a-InGaZnO4 (cooling rate 270 K/ps), Zn atom (with a share of the trapped electrons; neighbours O at 1.89 and 1.94 Å; nearest metal Ga at 2.54 Å; 1.62 Å from the defect) at an O vacancy (charge 0; the missing O was bonded to 2 Ga and 1 Zn; nearest metals Zn at 1.6 Å, Ga at 1.8 Å, Ga at 1.8 Å, Zn at 3.2 Å and In at 3.4 Å) / LAK ΔSCF on r2SCAN geometries (remark: not checked against measurements; a learned potential made the glass) / core-level Zn 2p binding-energy shift (relative to its element's mean in the defect-free film): 0.93 eV